At the DFT (LDA) level, a (010) slab of orthorhombic CoWP [Pnma] (3.8-Å-thick slab) shows a work function of 4.69 eV.
At the DFT-PBEsol level, a (010) slab of monoclinic ordered Ta0.5Nb0.5P [Cm] (5.0-Å-thick slab) shows a work function of 4.64 eV.
According to PBE+D3(BJ), an isolated sheet of trigonal titanium disulphide [P-3m1] (1L) (remark: doubtful) has a work function of 5.71 eV.
At the DFT-r2SCAN level, the (100) surface of YCu2 [Imma] (8.5 Å film) shows a work function of 3.67 eV.
At the DFT-r2SCAN level, a (001) film of MnB (about 8 Å thick) (remark: doubtful) shows a work function of 4.55 eV.
At the DFT (LDA) level, the (11-20) surface of O3-NaCoO2 [R-3m] (8.7 Å film) shows a work function of 3.66 eV.
According to PBE+D3, a chlorine substitutional on sulfur (next to 2 Ga and 1 In) in a sheet of In3Ga3S2Se4 (25% Cl doping) has a work function of 4.05 eV.
According to DFT-PBEsol, a (0001) slab of trigonal Ni2Ga3 [P-3m1] (4.9-Å-thick slab) has a work function of 4.68 eV.
According to DFT-PBE, a (010) slab of orthorhombic HfNbO4 [Pmmn] (5.4-Å-thick slab) has a work function of 3.30 eV.
According to DFT-PBEsol, a (010) slab of monoclinic AuCu3Sn4 [C2/m] (10.5-Å-thick slab) has a work function of 4.40 eV.
At the DFT-PBEsol level, a (10-10) slab of Zr2CAl MAX phase [P6_3/mmc] (14.2-Å-thick slab) shows a work function of 3.76 eV.
At the DFT-r2SCAN level, a (100) slab of monoclinic Ni2Cu5 [C2/m] (8.2-Å-thick slab) shows a work function of 4.60 eV.
At the DFT-PBEsol level, a scandium substitutional on zirconium in a sheet of zirconium(IV) selenide (1/12 substitution) shows a work function of 6.28 eV.
At the DFT (LDA) level, a (100) slab of tetragonal TiMoC [I-4m2] (6.3-Å-thick slab) shows a work function of 4.28 eV.
According to DFT-PBEsol, a (100) slab of monoclinic ordered W0.5Mo0.5Si2 [C2/m] (11.8-Å-thick slab) has a work function of 4.53 eV.
According to DFT-PBE, a (11-20) slab of hexagonal NbMoN2 [P-6m2] (5.9-Å-thick slab) has a work function of 3.99 eV.